Formula & Space group & Case & Functional & Remark & Result \\
\hline
amorphous Al₂O₃ with 7.2×10¹⁴ OH/cm² & - & reaction OH* + phenol → OPh* + H2O, supercell area of 1.11 nm² & optB88-vdW//r2SCAN+rVV10 & r2SCAN+rVV10 missed its lab check on barriers; one patch of a glass that a learned potential made; the slab has a lower form & transition-state energy relative to the separated reactants -0.51 eV \\
bare Mo(110) & - & C atom (in C2H5Zn; bonded to 2 H, C and Zn) of the adsorbed product of the step ZnEt2 → ZnEt* + Et*, coverage 0.89 per nm² & r2SCAN on r2SCAN+rVV10 geometries & the product may have lower forms & Bader atomic charge q(C) in the electronic ground state -0.30 e \\
Si(100)-(2×1) passivated with one H per dimer atom (two per dimer) & - & etch step (*Si)2(*SiH)SiH + H2O2(g) → (*Si)(*SiH)SiH(OH) + *Si(OH) (H2O2 breaking the Si-Si back bond), cell area 1.18 nm² & rev-vdW-DF2//r2SCAN+rVV10 & not checked against measurements & adsorption energy before reaction (negative if bound) -0.27 eV; reaction energy referenced to the separated reactants -3.87 eV \\
NiAl & Pm3̄m & Pd impurity, element-rich limits at μi = μi(pure element) or where a vacancy formation energy reaches zero, other compounds neglected & optB86b-vdW on r2SCAN geometries & the same calculation in r2SCAN missed its lab check; this route is in doubt & equilibrium activation energy Q for diffusion via Ni vacancies in the Ni-rich limit, measured from its lowest-energy site 3.78 eV; equilibrium activation energy Q for diffusion via Al vacancies in the Ni-rich limit, measured from its lowest-energy site 2.66 eV; equilibrium activation energy Q for diffusion via Ni vacancies in the Al-rich limit, measured from its lowest-energy site 2.43 eV; equilibrium activation energy Q for diffusion via Al vacancies in the Al-rich limit, measured from its lowest-energy site 5.57 eV \\
Fe3Al2Si4 & Cmcm & r2SCAN structure, axes a < c < b & LAK & - & ballistic conductance per unit area across the (001) plane 0.0766 ×10¹⁵ S/m²; ballistic conductance per unit area across the (100) plane 0.533 ×10¹⁵ S/m²; ballistic conductance per unit area across the (010) plane 0.0804 ×10¹⁵ S/m²; ballistic conductance per unit area across the (110) plane 0.512 ×10¹⁵ S/m²; ballistic conductance per unit area across the (101) plane 0.502 ×10¹⁵ S/m²; ballistic conductance per unit area across the (011) plane 0.0798 ×10¹⁵ S/m² \\
amorphous Si3N4 with 4.3 F and 4.3 NH per nm² & - & etch step (*N)2SiF2 + HCl(g) → (*N)SiClF2 + *NH (HCl breaking the Si-N back bond; once the site has reacted with 1 HF), at the Si that starts bonded to F at 1.58, F at 1.58, N at 1.72 and N at 1.74 Å, whose 1.72 Å bond breaks, 1.16 nm² cell & HSE06-D3(BJ)//r2SCAN+rVV10 & r2SCAN+rVV10 missed its lab check on barriers; its edge-sharing tetrahedra may be unusually reactive; one patch of a glass that a learned potential made; one site of one small amorphous model; the surface is metastable, as it has a lower form & ΔE‡ relative to the adsorbed reactants 1.10 eV; transition-state energy relative to the separated reactants 0.75 eV; reverse activation barrier 1.02 eV \\
gas-phase dissociative electron attachment e⁻ + GeMe2F2 → GeMe2F + F⁻ & - & - & B2GP-PLYP-D3(BJ)//ωB97X-D3(BJ) & not checked against measurements & 0 K thermochemical threshold energy 2.37 eV \\
Si-terminated bare CoSi₂(111) surface (outermost trilayer Si-Co-Si) & - & surface Si atom (bonded to H, 3 Co and 3 Si; 0.1 Å below the adsorbate-free surface's top heavy atom) beside reacted SiH2(NHtBu)2 (split into C8H21N2Si (on Co and Si) and H (on Co and Si)), coverage = 0.91/nm2 & r2SCAN ΔSCF on r2SCAN+rVV10 geometries & its lab check passed, but had no case like this; other products may be lower & Si 2p3/2 core-level binding energy (CLBE, Fermi-level reference, aligned to one measured peak) 99.11 eV; Si 2p3/2 binding energy shift relative to the substrate peak -0.28 eV; initial-state contribution to the substrate-referenced silicon 2p3/2 binding-energy shift -0.13 eV; screening component of the substrate-referenced silicon 2p3/2 binding-energy shift -0.15 eV \\
InGaZnO₄ in a low-density amorphous state at 5.24 g/cm³ & - & In atom (bonded to 5 O; to 4 O without the defect; 3.40 Å from the defect) at an O vacancy (charge +2; the missing O was bonded to 1 In, 1 Ga and 1 Zn; nearest metals Zn at 2.2 Å, Ga at 3.0 Å, Zn at 3.4 Å, In at 3.4 Å and Zn at 3.4 Å) & HSE06 on r2SCAN geometries & such values missed their lab check, which had only other elements; a learned potential made the glass; the structure isn't a minimum in HSE06; includes a lasting rearrangement of the glass & C_Q (e²qQ/h) of ¹¹⁵In 257 MHz \\
(303̄2) twin grain boundary in WC-structured WC & - & - & GGA-PBEsol & not checked against measurements & σGB (grain boundary energy) 3.470 J m-2 \\
α-AlF3(11-20) & - & ligand transfer F* + TiCl4 → Cl* + TiFCl3, which hands Cl to a top Al atom (originally bonded to 5 F), 1.39 nm² cell & RPBE//r2SCAN+rVV10 & r2SCAN+rVV10 missed its lab check on barriers; a higher saddle may lie on the way; a lower path may exist & transition-state energy relative to the separated reactants 0.52 eV; reverse barrier height referenced to the adsorbed products 0.36 eV; overall activation energy with desorption included, taken as the largest climb from any state to a later one 0.75 eV \\
gaseous SiF(OMe)2⁺ & - & singlet, cation of: fluorodimethoxosilicon & ωB97X-D3(BJ) & - & Si Hirshfeld charge 0.93 e; F Hirshfeld charge -0.10 e; Hirshfeld charge on each methoxy ligand 0.09 e \\
dissociation of an isolated SnF₂Cl molecule into SnFCl and F⁻ upon capture of a free electron & - & - & ωB97M-V//ωB97X-D3(BJ) & not checked against measurements & 0 K thermochemical threshold energy -0.59 eV \\
In-Ga-Zn oxide (amorphous, 5:1:3 metal atomic ratio) & - & O atom (bonded to 3 In and 1 Zn at 2.02 to 2.40 Å), undefected host, quenched structure no. 1 & LAK on r2SCAN geometries & such values missed their lab check; a learned potential made the glass & ¹⁷O quadrupolar coupling constant C_Q 3.09 MHz \\
samarium-doped ZrO₂, monoclinic P21/c polymorph, 12.5% cation-site substitution, 3.12% of O sites vacant as compensation & - & fully relaxed, single Zr₂₈Sm₄O₆₂ SQS & HSE06 on r2SCAN+rVV10 geometries & not checked against measurements; a more distorted form of the stress-free polar phase is lower & total energy relative to the ferroelectric orthorhombic phase (Pca21) -44.8 meV per formula unit \\
gas-phase reaction Hf(NCO)(OMe)3 → Hf(OMe)3 + NCO & - & - & a collision-limit estimate on PBE0-D3(BJ) & not checked against measurements & log10 k∞ (s⁻¹), upper bound, 200 °C -36.6; log10 k∞ (s⁻¹), upper bound, 300 °C -26.6; log10 k∞ (s⁻¹), upper bound, 400 °C -19.5 \\
model SiOCH: methylated a-SiO₂, 2.8 Si-CH₃ nm⁻², 1.4 OH nm⁻² & - & reaction O-H* + TiCl4 → O-TiCl3* + HCl, 1.45 nm² supercell, gas pressure 10 Pa & transition-state theory on r2SCAN+rVV10 & this method missed its lab check on sticking probabilities; one patch of a glass that a learned potential made; the slab may have a lower form & Arrhenius activation energy referenced to the adsorbed state at 250 °C 0.45 eV; log10(A / s⁻¹) for the reaction from the adsorbed state at 250 °C 12.7; log10 of the first-order rate constant for reaction of the adsorbed species, in s⁻¹, at 250 °C 8.3; log10 of the back-reaction rate constant in s⁻¹ at 250 °C 7.1; log10 of the reaction probability at 250 °C -3.9 \\
Cu₂O(100) model of Cu native oxide with 5.6 bridging OH nm⁻² compared with amorphous SiO₂ with 4.1 OH nm⁻² & - & initial uptake of (2,4-dimethylpentadienyl)(ethylcyclopentadienyl)ruthenium with no inhibitor, 10 Pa precursor partial pressure & transition-state theory on rev-vdW-DF2//r2SCAN+rVV10 (no better than guessing on published processes) & this method missed its lab check on sticking probabilities; first steps on ideal surfaces, not a film's selectivity; one patch of a glass that a learned potential made; the slab has a lower form; this approach missed its lab check on selectivity; uptake on SiO2 is rough; uptake on oxidised Cu may be too low & log₁₀ of the uptake selectivity ratio, oxidized Cu over SiO₂, at 250 °C -1.6; log₁₀ of the uptake selectivity ratio, oxidized Cu over SiO₂, at 350 °C -2.4 \\
acac loss from adsorbed IrO(acac), giving IrO* + acac*, on Ir(211) & - & acac: acetylacetonate & RPBE//rev-vdW-DF2 & the barrier may be too low, as DFT didn't follow the whole path & Ea from the adsorbed reactant 0.34 eV \\
the reaction Al(C2H5)3* → Al(C2H5)2* + C2H5* on Al-terminated θ-CuAl2(001) precovered with 1.1 acac per nm² & - & 1.83 nm² cell, acac: acetylacetonate & rev-vdW-DF2 & this method missed its lab check on clean surfaces' barriers; the clean surface's cell may differ in width & TS energy shift, covered minus clean surface, gas-referenced -0.07 eV \\
H at an interstitial site in amorphous In-Zn oxide (In:Zn = 1:1 at. ratio) & - & -1 charge state, OH with O bonded to Zn×3 (1.99/2.02/2.08 Å), d(H···O) = 2.55 Å to the next O & r²SCAN & a learned potential made the glass; this method's wavenumbers just missed their lab check & harmonic O–H stretch wavenumber 3244 cm^-1; O–H bond length 0.985 angstrom; q_Bader(H) 0.49 e \\
4H-SiC:N (P63mc, 1.56% of C sites, [N] = 7.6×10²⁰ cm⁻³) & - & ordered array of neutral impurities on quasi-cubic (k) sites, 4 nearest-neighbor Si, pure host's r2SCAN lattice, local symmetry 3m, spin-orbit coupling neglected & LAK on r2SCAN geometries & not checked against measurements; another form is close in energy, and other methods may prefer it & Fermi velocity relative to that of the undoped band, corrected for supercell zone folding 1; spectral weight of the unfolded band at the Fermi surface 96 %; N-derived fraction of the band at the Fermi level EF 3.5 %; contribution of the replaced host atom to the band at the Fermi surface before doping 0.7 % \\
C54-TiSi₂ & - & gallium incorporated on the titanium sublattice (Ga_Ti) & GGA-PBEsol & not checked against measurements & formation energy change ΔE_form for a -1.5% hydrostatic change in cell volume 40 meV; formation energy change ΔE_form for a +1.5% hydrostatic change in cell volume -43 meV; change in defect formation energy at -2% biaxial strain in the (001) plane -50 meV; change in defect formation energy at +2% biaxial strain in the (001) plane -58 meV; formation energy change ΔE_form (uniaxial stress ∥ [100], -1% strain) -28 meV; formation energy change ΔE_form (uniaxial stress ∥ [100], +1% strain) 16 meV \\
GaN & - & vacancy–arsenic defect pair (V_N–As_N), energetically preferred configuration in each charge state & r²SCAN & not checked against measurements & V_rel (q = +1, EF = VBM) 16.2 Å³; V_rel (q = +1, EF = CBM) 22.0 Å³; biaxial strain coefficient of the formation energy ((001) plane, tensile strain positive) in charge state +1, Fermi energy at the valence-band maximum -281 meV/%; lowest slope of formation energy vs. tensile strain among defect orientations, uniaxial stress along [100], charge +1, Fermi level at the valence band maximum -131 meV/%; strain coefficient of the formation energy (tension positive) for uniaxial loading along [100] with free lateral relaxation, most positive over orientations, charge +1, Fermi level at EV -55 meV/% \\